DFT results

At the DFT (r2SCAN) level, the Ca-Pt-In compound Ca2Pt2In (space group C2/c) shows a room-temperature resistivity of 30.1 μΩ cm.

According to HSE06, intrinsic part, bands filled at 300 K, scandium zinc carbide (Sc3ZnC) (space group Imma) has a σSH (HSE06) of 52 ħ/e S/cm and a collinear spin Hall conductivity from HSE06 with spins parallel to the spin current of 45 ħ/e S/cm.

According to DFT (r2SCAN), holmium cobalt oxide (Ho3CoO6) (space group R-3) has a heat of formation of -3.23 eV per atom.

According to DFT (r2SCAN), the Mn6Si2B (11-20) surface (space group P-62m) has a surface energy σ of 1.94 J m-2.

At the QSGW level, CsNbSBr4 (space group C2) shows a lowest direct quasiparticle bandgap at the QSGW level of 4.54 eV.

According to DFT (r2SCAN), titanium gallium carbide (Ti4GaC2) (space group Cmcm) has a phonon-limited resistivity at 300 K along the most conductive direction (r2SCAN) of 19.57 μΩ cm.

At the DFT (LDA) level, SrPtZn (space group Pnma) shows a G of 33 GPa and a Young's modulus of 88 GPa.

According to DFT (r2SCAN), titanium gallium germanide (TiGaGe) (space group Cmcm) has a G of 78 GPa and a Young's modulus of 192 GPa.

According to hybrid DFT (HSE06), BaAg2GeS4 (space group I-42m) has a high-frequency dielectric constant of 5.52, a min. optical phonon freq. (Γ point) of 17 1/cm and a highest optical phonon frequency for q → 0 including the nonanalytic term of 419 1/cm.

According to G0W0 from r2SCAN (with r2SCAN's spin-orbit coupling added), Pb2OSe (space group P21/m) has a calculated direct bandgap Eg,dir (G0W0 with SOC) of 2.04 eV and a calculated G0W0+SOC direct–fundamental gap difference of 0.00 eV.

At the a calculation of effective masses (r2SCAN on HSE06's structure, without spin-orbit coupling) level, Tl4SiS4 (space group Cc) shows an energy separation between the highest and second-highest valence bands at the VBM k-point of 0.32 eV.

According to DFT (r2SCAN), Sr2F5 (space group Ibam) (remark: the magnetic order is undecided) has a maximum magnetic moment on an individual atom of 0.35 μ_B, a μ0M of 0.12 T, an absolute spin polarisation at the Fermi level of 100 % and an energy advantage of parallel spin alignment over the best alternative arrangement of 0.0 meV per magnetic atom.